{"formula": "hexagonal barium aluminum oxide", "sg": "P6_3, hexagonal", "case": "(10-11) face", "xc": "r2SCAN+rVV10", "γ_surf [J/m²]": 1.68}
{"formula": "Dy2Ni2Cd3", "sg": "Cmmm", "case": "(010) surface, no spin", "xc": "r2SCAN", "γ_surf [J/m²]": 0.89}
{"formula": "PrBi3Se6", "sg": "P2_1/m, monoclinic", "case": "(1 0 -1) face", "xc": "r2SCAN+rVV10", "γ_surf [J/m²]": 0.38}
{"formula": "HfNi4P2", "sg": "P4_2/mnm, tetragonal", "case": "(2 2 1) face, ISPIN = 1", "xc": "r2SCAN", "γ_surf [J/m²]": 1.88}
{"formula": "SrCu4Si2", "sg": "Cmmm", "case": "(130) surface", "xc": "r2SCAN", "γ_surf [J/m²]": 1.04}
{"formula": "cubic strontium titanium trioxide", "case": "(2 1 1) face", "xc": "r2SCAN+rVV10", "γ_surf [J/m²]": 1.48}
{"formula": "CaLa2Sb2", "sg": "I4/mmm, tetragonal", "case": "(1 1 4) face", "xc": "r2SCAN+rVV10", "γ_surf [J/m²]": 0.85}
{"formula": "BeCdSi2Sb4", "sg": "I-4, tetragonal", "case": "(1 1 0) face", "xc": "r2SCAN", "remark": "may be polar", "γ_surf [J/m²]": 0.61}
{"formula": "BaNdGaO4", "sg": "I4mm, tetragonal", "case": "(0 0 1) face", "xc": "r2SCAN", "γ_surf [J/m²]": 0.87}
{"formula": "CuInSnSe4", "sg": "I-4, tetragonal", "case": "(0 0 1) face", "xc": "r2SCAN+rVV10", "γ_surf [J/m²]": 0.60}
{"formula": "Ba2Ru3O10", "sg": "C2/m, monoclinic", "case": "(0 0 1) face", "xc": "r2SCAN", "γ_surf [J/m²]": 0.58}
{"formula": "PdTe5", "sg": "P2/m, monoclinic", "case": "(1 0 -1) face", "xc": "r2SCAN+rVV10", "γ_surf [J/m²]": 0.43}
{"formula": "Cs2Ti2O5", "sg": "C2/m", "case": "(110) surface", "xc": "r2SCAN", "γ_surf [J/m²]": 0.42}
{"formula": "Sc2Nb3Ge3", "sg": "Amm2, orthorhombic", "case": "(1 0 1) face", "xc": "r2SCAN", "γ_surf [J/m²]": 1.87}
{"formula": "SrZnSe2", "sg": "P-4m2, tetragonal", "case": "(2 1 0) face", "xc": "r2SCAN+rVV10", "remark": "perhaps lowered by a distortion", "γ_surf [J/m²]": 0.30}
{"formula": "Na3NdBr6", "sg": "R3", "case": "(10-17) surface", "xc": "r2SCAN+rVV10", "γ_surf [J/m²]": 0.27}